Computed values

compound  system  method  remark  result
gaseous Ru(NH2)(hfac)(CO)2  name: amidodicarbonyl(hexafluoroacetylacetonato)ruthenium  G0W0@ωB97X-D3(BJ)//ωB97X-D3(BJ)  not checked against measurements  binding energy of occupied level 19 (counted from the highest, with levels of like energy grouped) 17.5 eV; binding energy of occupied level 20 (counted from the highest, with levels of like energy grouped) 18.5 eV; binding energy of occupied level 21 (counted from the highest, with levels of like energy grouped) 18.6 eV; binding energy of occupied level 22 (counted from the highest, with levels of like energy grouped) 19.4 eV; binding energy of occupied level 23 (counted from the highest, with levels of like energy grouped) 19.8 eV; binding energy of occupied level 24 (counted from the highest, with levels of like energy grouped) 20.5 eV
gaseous Si(OMe)3(OPh)  name: trimethoxy(phenoxy)silane  G0W0@ωB97X-D3(BJ)//ωB97X-D3(BJ)  -  binding energy of occupied level 19 (counted from the highest, with levels of like energy grouped) 17.5 eV; binding energy of occupied level 20 (counted from the highest, with levels of like energy grouped) 18.2 eV; binding energy of occupied level 21 (counted from the highest, with levels of like energy grouped) 19.9 eV